Computed values

We ran HSE06 (partly with r2SCAN force constants) + T-matrix and Boltzmann transport on P_Te in sphalerite zinc telluride (charge state -1, free-carrier scattering neglected, defect concentration 1 × 10²⁰ cm⁻³) (remark: the same calculation in r2SCAN missed its lab check on dopants that give free carriers; the defect's scattering is probably a little low) and found that its average phonon-defect scattering rate at 0.5 THz is 0.067 ns⁻¹, its average phonon-defect scattering rate at 1 THz is 1.4 ns⁻¹, its average phonon-defect scattering rate at 1.5 THz is 12 ns⁻¹ and its average phonon-defect scattering rate at 2 THz is 51 ns⁻¹.

We ran HSE06 (partly with r2SCAN force constants) + T-matrix and Boltzmann transport on Bi_Mg in rock salt magnesium oxide (charge state +3, free-carrier scattering neglected, defect concentration 1 × 10²⁰ cm⁻³) (remark: the same calculation in r2SCAN missed its lab check on dopants that give free carriers; the defect's scattering is probably a little low) and found that its average phonon-defect scattering rate at 2 THz is 8.7 ns⁻¹, its average phonon-defect scattering rate at 3 THz is 130 ns⁻¹, its average phonon-defect scattering rate at 4 THz is 490 ns⁻¹, its average phonon-defect scattering rate at 6 THz is 120 ns⁻¹, its average phonon-defect scattering rate at 8 THz is 150 ns⁻¹ and its average phonon-defect scattering rate at 12 THz is 240 ns⁻¹.

We ran PBEsol (partly with r2SCAN force constants) + T-matrix and Boltzmann transport on Feᵢ in monoclinic hafnia (defect conc. 1E20/cm3, q = +2, 2 unpaired e⁻, excl. free-carrier scattering) (remark: the same calculation in r2SCAN missed its lab check on dopants that give free carriers; the defect's scattering is probably a little low; leaves out scattering by the defect's spin or reorientation; the host's anharmonic force constants fit less well than usual; sensitive to a small gap between the defect's levels) and found that its average phonon-defect scattering rate at 1.5 THz is 4.2 ns⁻¹, its average phonon-defect scattering rate at 2 THz is 13 ns⁻¹, its average phonon-defect scattering rate at 3 THz is 59 ns⁻¹, its average phonon-defect scattering rate at 4 THz is 79 ns⁻¹, its average phonon-defect scattering rate at 6 THz is 110 ns⁻¹ and its average phonon-defect scattering rate at 8 THz is 93 ns⁻¹.

When interstitial F in C (space group Fd-3m) (charge -1, no free-carrier scattering, 1e20 defects/cm³) is calculated with r2SCAN + T-matrix and Boltzmann transport (remark: this method missed its lab check on dopants that give free carriers; rough, as an atom is too loosely held to be harmonic), the average phonon-defect scattering rate at 4 THz is 0.98 ns⁻¹, the average phonon-defect scattering rate at 6 THz is 0.94 ns⁻¹, the average phonon-defect scattering rate at 8 THz is 2.3 ns⁻¹, the average phonon-defect scattering rate at 12 THz is 13 ns⁻¹, the average phonon-defect scattering rate at 16 THz is 84 ns⁻¹ and the average phonon-defect scattering rate at 24 THz is 110 ns⁻¹.

We ran HSE06 (partly with r2SCAN force constants) + T-matrix and Boltzmann transport on Cr_In in bixbyite indium(III) oxide (space group Ia3̄) (C2 In site, q = 0, 3 unpaired spins, 1×10²⁰ defects/cm³) (remark: the same calculation in r2SCAN missed its lab check; leaves out scattering by the defect's spin or reorientation) and found that its average phonon-defect scattering rate at 0.5 THz is 0.0076 ns⁻¹, its average phonon-defect scattering rate at 1 THz is 0.12 ns⁻¹, its average phonon-defect scattering rate at 1.5 THz is 0.61 ns⁻¹, its average phonon-defect scattering rate at 2 THz is 2.0 ns⁻¹, its average phonon-defect scattering rate at 3 THz is 15 ns⁻¹ and its average phonon-defect scattering rate at 4 THz is 37 ns⁻¹.

When Li on C's site in 3C-SiC (space group F-43m) (charge +1, 2 unpaired electrons, Li relaxed off the site, like an interstitial beside a vacancy, no free-carrier scattering, 1e20 defects/cm³) is calculated with PBEsol (partly with r2SCAN force constants) + T-matrix and Boltzmann transport (remark: the same calculation in r2SCAN missed its lab check on dopants that give free carriers; the defect's scattering is probably a little low; leaves out scattering by the defect's spin or reorientation; from a small supercell, whose images affect the defect strongly; rough, as an atom is too loosely held to be harmonic; sensitive to a small gap between the defect's levels), the average phonon-defect scattering rate at 2 THz is 28 ns⁻¹, the average phonon-defect scattering rate at 3 THz is 62 ns⁻¹, the average phonon-defect scattering rate at 4 THz is 290 ns⁻¹, the average phonon-defect scattering rate at 6 THz is 170 ns⁻¹, the average phonon-defect scattering rate at 8 THz is 160 ns⁻¹ and the average phonon-defect scattering rate at 12 THz is 160 ns⁻¹.

When Alᵢ in alpha-gallium nitride (charge state +1, free-carrier scattering neglected, defect concentration 1 × 10²⁰ cm⁻³) is calculated with PBEsol (partly with r2SCAN force constants) + T-matrix and Boltzmann transport (remark: the same calculation in r2SCAN missed its lab check on dopants that give free carriers; the defect's scattering is probably a little low; rough, as an atom is too loosely held to be harmonic), the average phonon-defect scattering rate at 1 THz is 0.44 ns⁻¹, the average phonon-defect scattering rate at 1.5 THz is 29 ns⁻¹, the average phonon-defect scattering rate at 2 THz is 45 ns⁻¹, the average phonon-defect scattering rate at 3 THz is 16 ns⁻¹, the average phonon-defect scattering rate at 4 THz is 85 ns⁻¹ and the average phonon-defect scattering rate at 6 THz is 100 ns⁻¹.

We ran HSE06 (partly with r2SCAN force constants) + T-matrix and Boltzmann transport on interstitial Ni in wurtzite AlN (space group P63mc) (charge +1, 1 unpaired electron, no free-carrier scattering, 1e20 defects/cm³) (remark: the same calculation in r2SCAN missed its lab check on dopants that give free carriers; the defect's scattering is probably a little low; leaves out scattering by the defect's spin or reorientation) and found that its average phonon-defect scattering rate at 2 THz is 4.5 ns⁻¹, its average phonon-defect scattering rate at 3 THz is 63 ns⁻¹, its average phonon-defect scattering rate at 4 THz is 250 ns⁻¹, its average phonon-defect scattering rate at 6 THz is 120 ns⁻¹, its average phonon-defect scattering rate at 8 THz is 120 ns⁻¹ and its average phonon-defect scattering rate at 12 THz is 98 ns⁻¹.